[rSCAN] ordered InGa0.5Al0.5O3 (P-6m2), +2% biaxial strain in the (11-20) plane, other dimensions held (remark: doubtful): hole effective mass mh* harmonically averaged over directions = 1.981 m0
[PET-OMAD-S (machine-learned potential)] rocksalt indium nitride: arithmetic mean of the Voigt and Reuss shear moduli = 99.83 GPa, VRH Young's modulus = 251.0 GPa, c11 = 270.7 GPa, c12 = 122.7 GPa, c44 = 122.0 GPa
[PET-OMat-S (machine-learned potential)] Ga4Se3S, sheet, -1% biaxial strain in its plane: strain energy per atom = 1.758 meV per atom, mean in-plane 2D stress (positive = tensile) = -0.928 N/m
[PET-OMat-S (machine-learned potential)] W2CrO9 (Cmmm): arithmetic mean of the Voigt and Reuss shear moduli = 86.17 GPa, VRH Young's modulus = 209.2 GPa, Voigt-Reuss-Hill Poisson ratio ν_VRH = 0.214, longitudinal wave velocity of the polycrystalline aggregate = 6.771 km s⁻¹, transverse elastic wave velocity in the polycrystal = 4.083 km s⁻¹, Debye characteristic temperature from elastic data = 543.9 K
[DFT (PBE)] HfZrNbSe6, free-standing 2D crystal: work function φ = 5.1 eV
[r2SCAN meta-GGA] α-W2C (P-3m1): calculated band gap = 0.0 eV; vs lab value: W2C (hexagonal): band gap = 0 eV (a metal, no gap)
[DFT (PBE)] Cd2TiGeO6 (R3): mean atomic volume = 12 A^3/atom
[DFT (PBE)] Ti6AlN7 (C2/m): E_form = -1.6 eV atom⁻¹
[DFT (PBEsol)] PbZnSeTe (R3m), on the lattice of PbCdSeTe (remark: doubtful): density of states N(E) averaged over approximately EF ± 0.2 eV = 0.042 states/eV per atom
[DFT (PBE)] GaAlO3 (Pmn21), +1% biaxial strain in the (001) plane (remark: doubtful): hole effective mass mh* harmonically averaged over directions = 2.839 m0
[DFT (PBEsol)] ordered PdSi0.5Ge0.5 (Pmc21): E_form = -0.5 eV atom⁻¹
[DFT (PBE)] ordered Ge0.25Si0.75 (Pmn21): hole effective mass mh* harmonically averaged over directions = 0.189 m0
[MACE-MPA-0+D3(BJ) (machine-learned potential)] ordered Sn0.25Ge0.25Si0.5O2 (Pmmm), +2.4% uniaxial strain along [010], other dimensions held: strain energy per atom = 8.091 meV per atom, applied uniaxial stress (σ > 0 for tension) = 10.93 GPa
[PBEsol+U] BiFe2AlO6 (R3), +1.2% shear strain between [1-100] and [0001]: maximum local spin moment = 4.277 Bohr magnetons
[DFT (PBE)] HfMoN2 (P-6m2): lattice parameter along the a axis = 2.958 Å, cell length c = 5.823 Å, crystal density = 11.38 g/cc, average nearest-neighbour interatomic distance = 2.211 Å, minimum first-shell coordination distance d_min of N = 2.176 Å, maximum first-shell bond length around nitrogen = 2.316 Å
[DFT (PBEsol)] Y3ScO6 (R3), -0.5% biaxial strain in the (10-10) plane: CBM effective mass = 0.65 m0